Task: estimate the HSE06 ΔSCF on r²SCAN+rVV10 geometries result for a C atom (bonded to 3 H and N; one of 6 alike) of intact adsorbed Al(NMe2)3 on hydroxylated α-cristobalite SiO2(101) (single silanols, 4.9 OH/nm²) (coverage 0.61 per nm²) (remark: not checked against measurements; at best metastable, as a reacted form is lower).
Answer: core-level C 1s binding-energy shift (relative to C bonded to 3 H and N in gaseous Al(NMe2)3) -0.20 eV